DFT results

[PBEsol+D3] RbCl3 (R-3m), F substituting for Cl (2-fold site), 8.33% F: computed widest gap near the Fermi level = 2.927 eV, computed gap between filled and empty levels = 1.685 eV
[HSEsol] Al2B4N5As (Cm): computed widest gap near the Fermi level = 0.529 eV, computed gap between filled and empty levels = 0.529 eV
[MGGAC] Al5P2As2Sb (Cm): computed widest gap near the Fermi level = 1.596 eV, computed gap between filled and empty levels = 1.596 eV
[LDA] In3Al2P3Sb2 (Cm), Si substituting for P (site 3 of 3), 1 in every 9 substituted: computed widest gap near the Fermi level = 0.310 eV, computed gap between filled and empty levels = 0.000 eV
[HSE06] Ba2HgS3 (Pnma), Sb substituting for S (site 1 of 3), 1 in every 24 substituted: computed widest gap near the Fermi level = 1.036 eV, computed gap between filled and empty levels = 1.036 eV, net spin moment of the cell = 1 μB, largest spin moment on one atom = 0.375 μB
[LDA] SrBi2O4 (R-3m), Sn substituting for Bi, 1 in every 8 substituted (remark: doubtful: the moment doesn't fit the electron count, so bands are partly filled on this k-mesh): computed widest gap near the Fermi level = 0.762 eV, computed gap between filled and empty levels = 0.000 eV
[r2SCAN] Co2MoSi3 (R3m), Ge substituting for Si (site 1 of 3), 1 in every 12 substituted: computed widest gap near the Fermi level = 0.325 eV, computed gap between filled and empty levels = 0.325 eV
[HISS] MgCdSTe (P3m1), neutral Cd on the Te site (site 1 of 3), supercell of 36 atoms: computed widest gap near the Fermi level = 0.887 eV, computed gap between filled and empty levels = 0.665 eV